Compound	Space group	Case	Functional	Remark	Formation energy [eV]
ordered Sn0.0625Ge0.375Si0.5625	Pm	neutral Sn on the Si site (site 2 of 9), pure-element reservoirs, 32-atom supercell	PET-OMat-S (machine-learned potential)	-	0.5
Pd3PtMg2	Cmmm	neutral vacancy on the Pd sublattice (next to 4 Mg, 4 Pd and 4 Pt), pure-element reservoirs, 36-atom supercell	r2SCAN+D3(BJ)-ATM	doubtful: it includes the strain energy of another functional's geometry	1.6
Zn4Cd2MgO7	Cm	neutral vacancy on the Cd sublattice (site 2 of 2), pure-element reservoirs, 42-atom supercell	GGA-PBEsol	-	3.2
GaZnCu2Y4	R-3m	neutral Zn on the Y site (next to 4 Cu, 3 Ga and 1 Zn), pure-element reservoirs, 32-atom supercell	r²SCAN	-	1.1
Al4CN2O	I-42m	neutral C on the N site, pure-element reservoirs, 40-atom supercell	HSE	doubtful: it includes the strain energy of another functional's geometry	4.5
Zr4Sr4O11	P1	neutral vacancy on the Sr sublattice (site 1 of 4), pure-element reservoirs, 38-atom supercell	r²SCAN	-	2.3
Al3RhCa2	P6_3/mmc	neutral Al on the Rh site, pure-element reservoirs, 36-atom supercell	r²SCAN	-	1.4
Ca2MnWN4	Pmn21	neutral Ca-on-Mn antisite, 32-atom cell, from the pure elements	SevenNet-l3i5 (machine-learned potential)	-	-2.1
La2AuGa7	P-4m2	neutral C interstitial, 30-atom cell, from the pure elements	HSE	doubtful: it includes the strain energy of another functional's geometry	2.7
Si2CGe	Pmc2_1	neutral vacancy on the Si sublattice (site 2 of 4), pure-element reservoirs, 32-atom supercell	SevenNet-0 (machine-learned potential)	doubtful: it relaxed to a cell whose proportions differ from the given one's by over 8%	1.6
Sc4Pt3Ag	R-3m	neutral Pt vacancy (14-fold site), 32-atom cell, from the pure elements	r²SCAN	-	2.8
Al7AgLa2	P4mm	neutral vacancy on the Ag sublattice, pure-element reservoirs, 40-atom supercell	HSE	doubtful: it includes the strain energy of another functional's geometry	1.1
calcite-type iron(III) borate	-	neutral B on the Fe site, pure-element reservoirs, 40-atom supercell	DFT-LDA	doubtful: it includes the strain energy of another functional's geometry	0.0
RbTlC2O6	R-3	neutral Tl vacancy, 40-atom cell, from the pure elements	r²SCAN	-	6.2
Pb3SnS2Se2	Pmm2	neutral Pb vacancy (site 2 of 3), 32-atom cell, from the pure elements	SCAN	doubtful: it includes the strain energy of another functional's geometry	2.2
Al16Co7Ti6	Fm-3m	neutral Co on the Ti site, pure-element reservoirs, 29-atom supercell	r²SCAN	-	0.7